crystal, symmetry, theory, result, expt.
zinc blende MnTe, -, r2SCANh, largest atomic moment 4.47 μB; magnetisation 0.00 T; lead of parallel spins over the best other order -65 meV per magnetic atom, "MnTe (NiAs type, P63/mmc): ordered moment = 5 μB (for Mn)"
Co-Sn compound CoSn₃, I4₁/acd, DFT (r2SCAN), largest atomic moment 0.99 μB; magnetisation 0.00 T; size of the spin polarisation at Fermi level 0.00 %; lead of parallel spins over the best other order -30 meV per magnetic atom, -
Fe₆Al₅Ge (iron aluminum germanide), P2/m, DFT (r2SCAN), largest atomic moment 2.46 μB; magnetisation 0.00 T; size of the spin polarisation at Fermi level 0.00 %, -
Sr-Zn compound Sr₄Zn, Cmcm, DFT (r2SCAN), largest atomic moment 0.07 μB; magnetisation 0.00 T; size of the spin polarisation at Fermi level 0.00 %; lead of parallel spins over the best other order -4 meV per magnetic atom, -